exchange reaction HfCl₄(g) + BH₃(g) → HfHCl₃(g) + BH₂Cl(g)
functional: ωB97X-D3(BJ)
length of the new hafnium–hydrogen bond in the first reaction product: 1.83 angstrom
MBO(Hf–H) for the new bond in the first product: 0.98
Hirshfeld atomic charge of hafnium in product 1: 0.66 e

gaseous HfH3(SH)⁻, doublet, anion of: trihydrido(sulfanyl)hafnium
functional: ωB97X-D3(BJ)
distance from central Hf to ligand H: 1.927 angstrom
hafnium–sulfur distance: 2.477 angstrom
θ_min(H–Hf–H): 100 °
largest hydrogen–hafnium–hydrogen bond angle: 122 °
narrowest H–Hf–S angle: 105 °
max. bond angle H-Hf-S: 128 °